| formula | symmetry | system | method | distance from the Pd atom to its nearest neighbour, P (charge -2) [Å] | displacement of the Pd atom from the lattice site (charge -2) [Å] |
|---|---|---|---|---|---|
| zinc-blende InP | F-43m | Pd on In's site | DD-RSH-CAM | 2.36 | 0.01 |